{"formula": "MgLaRhSi2", "sg": "I-4m2", "xc": "r2SCAN meta-GGA", "DOS within ~0.2 eV of EF [states/eV per atom]": 0.386}
{"formula": "ZrTi₂V₂N₅", "sg": "I4/mmm", "case": "(110)-oriented surface, film 8.5 angstroms in thickness", "xc": "SG4", "E_vac − EF [eV]": 2.8}
{"formula": "thortveitite (Sc₂Si₂O₇)", "sg": "C2/m", "case": "Ir(Si), 1 of 8 replaced", "xc": "mBEEF", "remark": "doubtful: it includes the strain energy of another functional's geometry", "substitution energy E_sub [eV]": 9.4}
{"formula": "TaNb2Al", "sg": "P4/mmm", "xc": "r2SCAN meta-GGA", "enthalpy of formation [eV per atom]": -0.2}
{"formula": "CoRuP₂", "sg": "P2₁/m", "case": "(001)-oriented surface, film 5.8 angstroms in thickness", "xc": "r2SCAN meta-GGA", "average nearest-neighbor distance ⟨dNN⟩ [Å]": 2.238, "film thickness measured between the outermost atomic centers [Å]": 4.767, "shortest interatomic distance d_min [Å]": 2.165}
{"formula": "Ti₂NbAl₃", "sg": "P-3m1", "case": "W(Nb), 1 of 6 replaced", "xc": "r2SCAN meta-GGA", "substitution energy E_sub [eV]": 0.3}
{"formula": "alpha-Ga₂O₃", "sg": "R-3c", "case": "Cr(Ga), 1 of 16 replaced", "lab value": "undoped Ga2O3 (α, corundum, R-3c): band gap 5.1 eV", "xc": "evGW0@r2SCAN", "computed maximum gap around the Fermi energy [eV]": 3.774, "computed highest occupied to lowest unoccupied eigenvalue gap [eV]": 3.774}
{"formula": "Ti₂PdCu₂Zn₂", "sg": "R-3m", "case": "(10-11)-oriented surface, film 3.6 angstroms in thickness", "xc": "HSE06 hybrid DFT", "total magnetic moment per atom [μ_B/atom]": 0.4}
{"formula": "InCu3Ni2Sn2", "sg": "C2/m", "xc": "r2SCAN meta-GGA", "remark": "doubtful: the cells may differ in a second way, such as a distortion that only some of them made, so their differences needn't come from the stated change", "DOS within ~0.4 eV of EF [states/eV per atom]": 0.312}
{"formula": "LaAu₂ZnAl₂", "sg": "C2/m", "case": "Ni(Au), 1 of 8 replaced", "xc": "r2SCAN meta-GGA", "lattice constant a [Å]": 7.561, "b lattice parameter [Å]": 4.369, "cell length c [Å]": 7.206, "average distance from the impurity site to the 7 nearest atoms [Å]": 2.541, "change in average atomic volume [%]": -1.520}
{"formula": "Hf₂FeCo₃Ni₃", "sg": "P1", "xc": "OFR2", "remark": "doubtful: it includes the strain energy of another functional's geometry", "enthalpy of formation [eV per atom]": -0.3}
{"formula": "NbAs2", "sg": "C2/m", "case": "(110) surface, 9.3 Å film", "xc": "r2SCAN meta-GGA", "average nearest-neighbor distance ⟨dNN⟩ [Å]": 2.593, "film thickness measured between the outermost atomic centers [Å]": 8.592, "shortest interatomic distance d_min [Å]": 2.420}